Simulation summary

KBaTi2O6 (P4/mmm), +2.4% biaxial strain in the (001) plane, other dimensions held by DFT (LDA) -> avg. NN distance rNN 2.138 angstrom, distance from potassium to the closest atom in its first coordination shell 2.817 angstrom, maximum distance from K to its first-shell neighbors 2.832 angstrom